Crystal  Case  Method  Remark  Result
tetragonal (P42/nmc) phase of HfO2 doped with La on 12.5% of cation sites, with 3.12% of the O sites vacant for charge compensation  Hf28La4O62 SQS supercell, one configuration, matched to the polar phase's (001) plane at -2% biaxial strain, own lowest-energy orientation  LDA  the same calculation in r2SCAN+rVV10 missed its lab check; the tetragonal cell is distorted, and is tetragonal only on average  ε_r^S (static, mean) 30.5; out-of-plane static permittivity at constant strain, with the four-fold axis perpendicular to the film 26.4; minimum principal value of the static relative permittivity tensor at fixed strain 23.0; middle eigenvalue of the static dielectric tensor at fixed strain 25.5; largest principal static dielectric constant at fixed strain 43.0
polar orthorhombic (Pca21) Hf0.5Zr0.5O2 with Ca on 3.12% of the cation sites and compensating vacancies on 1.56% of the O sites  (111) film, ε_xx = ε_yy = +1%, single SQS cell (Zr16Hf15CaO63)  r²SCAN+rVV10  not checked against measurements  ε_r^S (static, mean) 24.1; low-frequency dielectric constant along the growth direction at constant strain 23.7; mean optical dielectric constant 4.83; low-frequency dielectric constant along [100], the long axis, at constant strain 20.7; static dielectric constant along b at fixed strain 25.5; static dielectric tensor component ε_33 at fixed strain, with 3 along the polar axis c 26.0
m-HfO2 (space group P21/c) with substitutional Y at 6.25% of cation sites and F at 3.12% of anion sites  zero stress, one Hf30Y2O62F2 special quasirandom structure (SQS)  r²SCAN+rVV10  -  ε_r^S (static, mean) 17.0; minimum principal value of the static relative permittivity tensor at fixed strain 14.1; middle eigenvalue of the static dielectric tensor at fixed strain 17.8; largest principal static dielectric constant at fixed strain 19.0
polar orthorhombic (Pca21) Hf0.5Zr0.5O2 with Lu on 6.25% of the cation sites and compensating vacancies on 1.56% of the O sites  zero stress, one Hf15Zr15Lu2O63 special quasirandom structure (SQS)  HSE06  -  ε_r^S (static, mean) 22.4; low-frequency dielectric constant along [100], the long axis, at constant strain 19.4; static dielectric constant along b at fixed strain 23.7; static dielectric tensor component ε_33 at fixed strain, with 3 along the polar axis c 24.1